Simulation summary

Q: What does r2SCAN give for Sc2Rh5SnB2 (P4/mbm)?
A: The unscreened plasma energy of free electrons is 3.18 eV, the least unscreened plasma energy over polarisations is 1.40 eV, the lowest plasmon is 13.24 eV, the sunlight absorbed by an opaque piece is 47 %, the daylight through a 10 nm film is 24 % and the width of hyperbolic range is 0.00 eV.

Q: What does r2SCAN give for Ca2Pd3As3 (Immm)?
A: The formation energy is -0.92 eV per atom.

Task: estimate the r²SCAN+rVV10 result for Rb3LaSb2Te6 (C2/m).
Answer: calculated least direct gap 1.87 eV and calculated band gap with spin-orbit coupling 1.64 eV

Q: What does r²SCAN shifted to the HSE06 gap give for Ag2ScO4 (C2/c)?
A: The calculated onset above band gap is 0.10 eV, the onset of direct absorption at 10 per μm is 1.65 eV and the efficiency of an ideal solar cell 0.5 μm thick by direct absorption is 26.2 %.

Task: estimate the r2SCAN result for La6In5Bi (Immm).
Answer: mean Bader basin volume (La) 26.2 Å³, mean Bader basin volume (In) 35.0 Å³ and mean Bader basin volume (Bi) 39.6 Å³

Q: What does r²SCAN+rVV10 give for C32H26Mn2N4O10 (P-1)?
A: The hole mass (at 23° from [1−10]) is 7.8 m_e and the hole mass (at 7° from [110]) is 29 m_e.

Task: estimate the r2SCAN result for Ti5Re4Rh (P4/mmm).
Answer: electrons per atom (filled shells, Ti 3d) 2.9, band centre from the Fermi level (filled shells, Ti 3d) -2.00 eV, electrons per atom (filled shells, Re 5d) 6.1, band centre from the Fermi level (filled shells, Re 5d) -2.13 eV, electrons per atom (filled shells, Rh 4d) 8.3 and band centre from the Fermi level (filled shells, Rh 4d) -3.18 eV

Q: What does r2SCAN give for LaMgAuAl2 (Imm2)?
A: The interband ε2 (0.5 eV) is 46, the interband ε2 (0.75 eV) is 41, the interband ε2 (1 eV) is 29, the interband ε2 (1.25 eV) is 23, the interband ε2 (1.5 eV) is 27 and the interband ε2 (2 eV) is 20.